Computed values

Hf2Zr3VN6 (C2)
functional: PBE
mean density of states in a window of roughly ±0.4 eV centred on EF: 0.375 states/eV per atom

MoSeTe (P3m1)
functional: rev-vdW-DF2
calculated Eg^dir: 0.767 eV

AlB3N4 (Imm2), at p = 2 GPa
functional: PBE+D3(BJ)
mean atomic volume: 10 A^3/atom

As2Os2O7 (Fd-3m)
functional: r2SCAN
mean atomic volume: 11 A^3/atom

Cs2NiO2 (I4/mmm)
functional: PBEsol
polycrystalline shear modulus in the Voigt-Reuss-Hill approximation: 10.11 GPa
polycrystalline Young's modulus (Hill): 26.84 GPa
second-order elastic constant C11: 34.47 GPa
second-order elastic constant C12: 19.43 GPa
second-order elastic constant C13: 18.54 GPa
second-order elastic constant C33: 54.92 GPa

In2GaSe3, free-standing 2D crystal, uniaxial strain εxx = +0.5%, x ∥ shortest lattice vector
functional: HSE06@PBE
calculated E_gap: 2.4 eV

Lu2TaNbO8 (P2), ε_[100] = -0.75%, uniaxial
functional: PBE
conduction-band effective mass: 3.97 mₑ

PdCuSn2 (Pnnm), constrained to the AuCuSn2 lattice
functional: PBE
mean nearest-neighbour distance: 2.735 Å
average of the 8 shortest interatomic distances from the Pd site: 2.792 Å

Sn3Si2GeO12 (P2), at 2.5 GPa
functional: HSE06@PBE
calculated Eg^dir: 3.702 eV

CoNi2Si6 (Cmmm)
functional: PET-OMat-S (machine-learned potential)
ΔEf: -0.4 eV per atom

Hf2VCN2 (Imm2), (010)-plane biaxial strain: -1.5%
functional: r2SCAN
remark: not the ground state; doubtful
longest Hf–neighbour distance in the first coordination sphere: 2.246 Å
perpendicular strain ε⊥ along the (010) normal: 0.757 %

Mn3Fe4AgO12 (C2/m)
functional: PBE+U
mean atomic volume: 11 A^3/atom